crystal & symmetry & case & functional & remark & electron effective mass [m0] & lab value \\
\hline
Ba$_3$O$_9$SnTi$_2$ & P4/mmm, tetragonal & (100) in-plane biaxial strain of +2.4% & r2SCAN & - & 0.72 & - \\
ordered AlP$_{0.75}$As$_{0.25}$ & Pm, monoclinic & (100) in-plane biaxial strain of +1.5% & PBEsol & - & 0.33 & - \\
ScInN2 & R-3m & +1.5% uniaxial strain along [0001] & PBEsol & - & 0.63 & - \\
ordered W$_{0.5}$Mo$_{0.5}$Se$_2$ & - & free-standing 2D crystal & GFN1-xTB (tight binding) & - & 0.58 & - \\
ordered NaTa$_{0.5}$Nb$_{0.5}$O$_3$ & R$\bar{3}$, rhombohedral & - & PBE & doubtful & 0.48 & - \\
rock salt FRb & Fm$\bar{3}$m, cubic & (110) in-plane biaxial strain of -1% & PBE+D4 & - & 0.47 & - \\
AlGa$_2$N$_3$ & Immm, orthorhombic & uniaxial [001] strain of +1% & LDA & - & 0.29 & - \\
ordered Na$_{0.5}$Li$_{0.5}$NbO$_3$ & R3, rhombohedral & (0001) in-plane biaxial strain of -1.2% & PBEsol & doubtful & 1.43 & - \\
AgCdO$_4$V & Pnma, orthorhombic & uniaxial [001] strain of -1.2% & PBE & - & 0.93 & - \\
BGa$_7$N$_8$ & Pm, monoclinic & - & r2SCAN & - & 0.22 & - \\
SSb$_2$SeTe & R3m, rhombohedral & +1.5% biaxial strain parallel to (0001), zero out-of-plane strain & LDA & - & 0.32 & - \\
Rh2O3(III)-type In$_2$O$_3$ & - & shear strain of +2.25% between the [100] and [001] directions & PBEsol & - & 0.15 & unstrained In2O3 (Ia-3): electron mass = 0.3 m_e (density-of-states) \\
KYZr2O6 & Amm2 & - & PBE & doubtful & 1.24 & - \\
cubic AlLaO$_3$ & Pm$\bar{3}$m, cubic & (111) in-plane biaxial strain of +1.5% & PBEsol & - & 0.57 & - \\
SnSiO4 & P-3m1 & - & PBE & - & 0.43 & - \\
ordered Zr$_{0.5}$Ti$_{0.5}$O$_2$ & Cmmm, orthorhombic & - & PBEsol & doubtful & 0.90 & - \\
alpha-CNa$_2$O$_3$ & - & (0001) in-plane biaxial strain of +3% & r2SCAN & - & 0.60 & - \\
CuPt-ordered In$_{0.5}$Al$_{0.5}$P & - & (0001) in-plane biaxial strain of -3.6% & GLLB-SC & - & 0.32 & - \\
Ba$_2$O$_6$SnZr & Fm$\bar{3}$m, cubic & shear strain of +3.6% between the [001] and [110] directions & rev-vdW-DF2 & doubtful & 0.46 & - \\
LaLiO$_7$V$_2$ & I$\bar{4}$m2, tetragonal & keeping the LiLaNb$_2$O$_7$ lattice & r2SCAN & - & 0.51 & - \\
rock-salt RbBr & Fm-3m & at 1 GPa & PBE+SOC & - & 0.37 & - \\
GeHfN$_8$Si$_4$ & R3m, rhombohedral & - & GFN1-xTB (tight binding) & - & 1.31 & - \\
monoclinic O$_3$RbTa & - & uniaxial [010] strain of +2.4% & PBEsol & doubtful & 2.62 & - \\
GaO$_3$Y & P3m1, trigonal & - & PBE & - & 0.26 & - \\